DFT results

Calculations on the reaction MoCl5 → MoCl4* + Cl* at a full inhibitor layer of bis(dimethylamino)dimethylsilane (bound by SiMe2(NMe2)2 → SiC6H17N2* + ½ H2; 1.9 per nm²) on clean (0001) facet of Ru (lateral cell area 1.57 nm², under 10 Pa of gas) with transition-state theory on optB88-vdW//r2SCAN+rVV10 (remark: not checked against measurements; an unconfirmed saddle; the inhibitors move aside, over an unknown barrier; with estimated vibrations) yield a log10 of the rate constant of the reverse reaction in s⁻¹ at 400 °C of 11.8 and a log10 of the reactive sticking coefficient at 400 °C of 0.0. With transition-state theory on rev-vdW-DF2//r2SCAN+rVV10, we obtain for the reaction OH* + PhPO3H2 → C6H6O3P* + H2O (PhPO3H2 = phenylphosphonic acid) on amorphous Al2O3 with 7.2 OH/nm² (lateral cell area 1.11 nm², under 10 Pa of gas) (remark: this method missed its lab check on sticking probabilities; one patch of a glass that a learned potential made; the slab has a lower form; with estimated vibrations) a log10 of the rate constant of the reverse reaction in s⁻¹ at 250 °C of 9.7 and a log10 of the reactive sticking coefficient at 250 °C of 0.0. With transition-state theory on optB88-vdW//r2SCAN+rVV10, we obtain for the reaction RuO4 → RuO3* + O* at a full inhibitor layer of trimethoxy(propyl)silane (bound by Si(nPr)(OMe)3 → SiC5H13O2* + CH3O*; 1.7 per nm²), less one molecule per cell, on clean TiN(100) surface (lateral cell area 1.78 nm², under 10 Pa of gas) (remark: not checked against measurements; from a constrained structure, not a true saddle; other bonds change too; with estimated vibrations) a log10 of the rate constant of the reverse reaction in s⁻¹ at 250 °C of 5.5. With transition-state theory on optB88-vdW//r2SCAN+rVV10, we obtain for the reaction C3H10NSi* + H2 → C3H11NSi + H* at a full inhibitor layer of hexamethyldisilazane (bound by SiMe3(NHSiMe3) → SiC3H10N* + SiC3H9*; 1.3 per nm²) on bare Mo(110) (1.54 nm² cell, gas at 10 Pa) (remark: r2SCAN+rVV10 missed its lab check on layers' densities and losses; a barrierless path may exist; a higher saddle may lie on the way) a log10 of the rate constant of the reverse reaction in s⁻¹ at 250 °C of 7.8 and a log10 of the reactive sticking coefficient at 250 °C of -7.8. Calculations on the reaction MoO2Cl2 → MoO2Cl* + Cl* at a full inhibitor layer of (dimethylamino)trimethylsilane (bound by SiMe3(NMe2) → SiC5H14N* + ½ H2; 2.0 per nm²) on bare W(110) (1.48 nm² cell, gas at 10 Pa) with transition-state theory on r2SCAN+rVV10 (remark: not checked against measurements; with estimated vibrations) yield a log10 of the rate constant of the reverse reaction in s⁻¹ at 400 °C of 11.4 and a log10 of the reactive sticking coefficient at 400 °C of 0.0. Calculations on the reaction O-H* + SiH3Cl → O-SiH3* + HCl on amorphous SiO2 with 4.1 OH/nm² (lateral cell area 1.45 nm², under 10 Pa of gas) with transition-state theory on HSE06-D3(BJ)//r2SCAN+rVV10 (remark: r2SCAN+rVV10 missed its lab check on sticking probabilities; one patch of a glass that a learned potential made; the reference surface relaxed to a lower form; the slab has a lower form) yield a log10 of the rate constant of the reverse reaction in s⁻¹ at 250 °C of 1.8 and a log10 of the reactive sticking coefficient at 250 °C of -9.3. With transition-state theory on rev-vdW-DF2//r2SCAN+rVV10, we obtain for the reaction [C4H10O3P]* + MoO2Cl2 → Cl* + [C4H10O3P]MoO2Cl* at a full inhibitor layer of butylphosphonic acid (bound by BuPO3H2 → PC4H10O3* + ½ H2; 5.4 per nm²) on clean (111) facet of Cu (lateral cell area 1.48 nm², under 10 Pa of gas) (remark: not checked against measurements; a chelated product may be lower; a higher saddle may lie on the way; from a constrained structure, not a true saddle; the top may be a constrained point on the way into the layer; with estimated vibrations) a log10 of the rate constant of the reverse reaction in s⁻¹ at 400 °C of 1.6.